First-principles data

Within mBJ, Cd2SSe in P-6m2, #187 (biaxial ε_∥ = +1.2%, (0001) plane) is found to have a calculated E_g of 1.42 eV.
CdZnTe2 in R3m, #160 was studied in LAK, where its calculated E_g equals 1.19 eV.
Zn4S3Se in P3m1, #156 (biaxial ε_∥ = +1%, (0001) plane) was studied in GLLB-SC, where its calculated E_g equals 2.90 eV.
Within HSE06@PBE, alpha-quartz SiO2 ((0001) in-plane biaxial strain of -1.5%, no out-of-plane cell relaxation) is found to have a calculated E_g of 7.61 eV. Experimentally, unstrained SiO2 (quartz, P3121) has a band gap of 9.0 eV (approximate).